DFT results

| compound | symmetry | theory | remark | result |
|---|---|---|---|---|
| HfSiC<sub>2</sub> | #26 | TASK | - | hole effective mass m<sub>h</sub>* harmonically averaged over directions 0.406 mₑ |
| LiZnSbO4 | I-4 | r²SCAN | doubtful | hole effective mass m<sub>h</sub>* harmonically averaged over directions 4.806 mₑ |
| Al<sub>3</sub>As<sub>3</sub>Si<sub>3</sub>SeS<sub>2</sub> | #157 | rev-vdW-DF2 | - | hole effective mass m<sub>h</sub>* harmonically averaged over directions 0.367 mₑ; VRH shear modulus G 21.44 GPa; modulus of elasticity (Hill average) 53.16 GPa; highest Γ-point phonon frequency of the simulation cell 496.3 cm^-1; enthalpy of mixing ΔH<sub>mix</sub> from the P3m1 end members AlAsSiS and AlAsSiSe -1.724 meV atom⁻¹; Hill-averaged Poisson ratio 0.240 |
| CsPb<sub>2</sub>F<sub>5</sub> (cesium lead fluoride) | #139 | r2SCAN+rVV10+SOC | - | hole effective mass m<sub>h</sub>* harmonically averaged over directions 1.484 mₑ |